{"formula": "interstitial C at the asymmetric 53° grain boundary (12 -10 -2 3)/(-4 -6 10 13) in hcp Ru", "case": "site ranked 117 of 123 from the most stable by a learned potential, 0.77 solute atoms per nm²", "xc": "DFT (PBEsol)", "remark": "not checked against measurements", "solute segregation energy with respect to the most stable solute site in bulk Ru (negative for attraction) [eV]": 0.73}